At the r2SCAN+U level, CuNi<sub>2</sub>Ge<sub>4</sub>O<sub>12</sub> in No. 2 shows an average Bader volume of Cu of 10.0 Å3, an average Bader volume of Ni of 8.0 Å3, an average Bader volume of Ge of 7.7 Å3 and an average Bader volume of O of 13.1 Å3.
At the DFT-r2SCAN level, UPu<sub>2</sub>S<sub>4</sub> in No. 55 shows an average Bader volume of U of 20.6 Å3, an average Bader volume of Pu of 22.1 Å3 and an average Bader volume of S of 26.8 Å3.
At the DFT-r2SCAN level, Y<sub>6</sub>ZnSe<sub>2</sub>S<sub>3</sub> in No. 12 shows an average Bader volume of Y of 16.0 Å3, an average Bader volume of Zn of 31.6 Å3, an average Bader volume of Se of 30.9 Å3 and an average Bader volume of S of 28.1 Å3.
At the r2SCAN+U level, Sr4NiFe3O12 in Im-3m shows an average Bader volume of Sr of 14.9 Å3, an average Bader volume of Ni of 7.4 Å3, an average Bader volume of Fe of 6.5 Å3 and an average Bader volume of O of 11.6 Å3.
At the r2SCAN+rVV10 level, In<sub>2</sub>P<sub>2</sub>S<sub>6</sub> in No. 7 shows an average Bader volume of In of 22.2 Å3, an average Bader volume of P of 11.2 Å3 and an average Bader volume of S of 28.5 Å3.
At the r2SCAN+rVV10 level, La2YSb3 in P-3m1 shows an average Bader volume of La of 24.2 Å3, an average Bader volume of Y of 17.4 Å3 and an average Bader volume of Sb of 44.1 Å3.
According to DFT-r2SCAN, magnesium aluminate in No. 160 has an average Bader volume of Mg of 4.5 Å3, an average Bader volume of Al of 3.4 Å3 and an average Bader volume of O of 13.6 Å3.
According to DFT-r2SCAN, LaAgGa in No. 187 has an average Bader volume of La of 23.2 Å3, an average Bader volume of Ag of 25.3 Å3 and an average Bader volume of Ga of 23.5 Å3.
According to r2SCAN+rVV10, AsLi2RbSe4 in I-42m has an average Bader volume of Rb of 25.7 Å3, an average Bader volume of Li of 4.4 Å3, an average Bader volume of As of 17.3 Å3 and an average Bader volume of Se of 39.8 Å3.
At the DFT-r2SCAN level, Ag<sub>3</sub>ZnIn in No. 2 shows an average Bader volume of Ag of 18.3 Å3, an average Bader volume of Zn of 13.9 Å3 and an average Bader volume of In of 19.2 Å3.
At the DFT-r2SCAN level, RhPd2Al4 in Cmmm shows an average Bader volume of Rh of 27.2 Å3, an average Bader volume of Pd of 24.7 Å3 and an average Bader volume of Al of 7.4 Å3.
According to DFT-r2SCAN, LiZrNiGa in No. 216 has an average Bader volume of Li of 3.0 Å3, an average Bader volume of Zr of 15.2 Å3, an average Bader volume of Ni of 18.2 Å3 and an average Bader volume of Ga of 19.6 Å3.
At the DFT-r2SCAN level, PbTaSe<sub>2</sub> in No. 187 shows an average Bader volume of Pb of 29.1 Å3, an average Bader volume of Ta of 14.5 Å3 and an average Bader volume of Se of 25.1 Å3.
At the DFT-r2SCAN level, Rb<sub>2</sub>BiMoO<sub>4</sub>(PO<sub>4</sub>) in No. 73 shows an average Bader volume of Rb of 27.0 Å3, an average Bader volume of Bi of 16.4 Å3, an average Bader volume of Mo of 11.7 Å3, an average Bader volume of P of 2.8 Å3 and an average Bader volume of O of 17.5 Å3.
At the DFT-r2SCAN level, La<sub>3</sub>RhAuO in No. 11 shows an average Bader volume of La of 25.5 Å3, an average Bader volume of Rh of 31.9 Å3, an average Bader volume of Au of 40.0 Å3 and an average Bader volume of O of 13.7 Å3.
At the DFT-r2SCAN level, Ac2Mn2O3Se2 in I4/mmm shows an average Bader volume of Mn of 11.3 Å3, an average Bader volume of Ac of 22.6 Å3, an average Bader volume of O of 14.0 Å3 and an average Bader volume of Se of 30.7 Å3.
At the DFT-r2SCAN level, Li4InOsO6 in C2 shows an average Bader volume of Li of 3.1 Å3, an average Bader volume of In of 11.2 Å3, an average Bader volume of Os of 10.6 Å3 and an average Bader volume of O of 13.9 Å3.
According to DFT-r2SCAN, CdReO<sub>4</sub>Br in No. 12 has an average Bader volume of Cd of 15.9 Å3, an average Bader volume of Re of 12.3 Å3, an average Bader volume of O of 18.0 Å3 and an average Bader volume of Br of 39.1 Å3.
According to DFT-r2SCAN, Pb<sub>2</sub>Ti<sub>4</sub>O<sub>9</sub>F<sub>2</sub> in No. 12 has an average Bader volume of Pb of 20.2 Å3, an average Bader volume of Ti of 6.9 Å3, an average Bader volume of O of 13.2 Å3 and an average Bader volume of F of 12.3 Å3.
At the DFT-r2SCAN level, La<sub>3</sub>MgN<sub>3</sub> in No. 123 shows an average Bader volume of La of 21.4 Å3, an average Bader volume of Mg of 17.8 Å3 and an average Bader volume of N of 17.7 Å3.
At the r2SCAN+rVV10 level, Ba<sub>3</sub>Se<sub>4</sub>I<sub>2</sub> in No. 15 shows an average Bader volume of Ba of 27.9 Å3, an average Bader volume of Se of 33.8 Å3 and an average Bader volume of I of 52.0 Å3.
According to DFT-r2SCAN, YCoS<sub>3</sub> in No. 62 has an average Bader volume of Y of 13.8 Å3, an average Bader volume of Co of 9.4 Å3 and an average Bader volume of S of 20.6 Å3.
At the DFT-r2SCAN level, Cs<sub>2</sub>NaAmF<sub>6</sub> in No. 225 shows an average Bader volume of Cs of 33.8 Å3, an average Bader volume of Na of 8.1 Å3, an average Bader volume of Am of 17.6 Å3 and an average Bader volume of F of 16.6 Å3.
According to DFT-r2SCAN, Ni<sub>6</sub>Be<sub>5</sub>B in No. 65 has an average Bader volume of Ni of 14.1 Å3, an average Bader volume of Be of 1.9 Å3 and an average Bader volume of B of 7.9 Å3.
According to DFT-r2SCAN, Sc<sub>4</sub>AgAu<sub>3</sub> in No. 166 has an average Bader volume of Sc of 11.2 Å3, an average Bader volume of Ag of 24.2 Å3 and an average Bader volume of Au of 28.9 Å3.
According to r2SCAN+rVV10, C<sub>10</sub>H<sub>10</sub>N<sub>2</sub>O<sub>7</sub>S<sub>2</sub>Zn<sub>2</sub> in No. 15 has an average Bader volume of N of 13.7 Å3, an average Bader volume of H of 5.2 Å3, an average Bader volume of Zn of 10.8 Å3, an average Bader volume of C of 10.6 Å3, an average Bader volume of O of 16.7 Å3 and an average Bader volume of S of 13.0 Å3.
According to r2SCAN+U, SrFe<sub>3</sub>(P<sub>2</sub>O<sub>7</sub>)<sub>2</sub> in No. 14 has an average Bader volume of Sr of 17.3 Å3, an average Bader volume of Fe of 9.7 Å3, an average Bader volume of P of 2.8 Å3 and an average Bader volume of O of 14.5 Å3.
At the DFT-r2SCAN level, TaNb<sub>14</sub>Pd in No. 65 shows an average Bader volume of Ta of 18.7 Å3, an average Bader volume of Nb of 17.5 Å3 and an average Bader volume of Pd of 20.5 Å3.
At the DFT-r2SCAN level, CsCl-type CaHg shows an average Bader volume of Ca of 15.0 Å3 and an average Bader volume of Hg of 37.9 Å3.
According to DFT-r2SCAN, YAsSe in No. 129 has an average Bader volume of Y of 14.7 Å3, an average Bader volume of As of 23.6 Å3 and an average Bader volume of Se of 28.6 Å3.
According to DFT-r2SCAN, TiPdPtGa in No. 119 has an average Bader volume of Ti of 9.5 Å3, an average Bader volume of Pd of 16.8 Å3, an average Bader volume of Pt of 20.5 Å3 and an average Bader volume of Ga of 12.9 Å3.
At the DFT-r2SCAN level, Hf<sub>4</sub>MoZn<sub>3</sub> in No. 123 shows an average Bader volume of Hf of 16.2 Å3, an average Bader volume of Mo of 21.6 Å3 and an average Bader volume of Zn of 19.1 Å3.